Formula & Space group & Theory & Density of states within about 0.4 eV of the Fermi energy [states/eV per atom] \\
\hline
orthorhombic Zr3PdAu5Al3 & Imm2 & HSEsol+SOC & 0.240 \\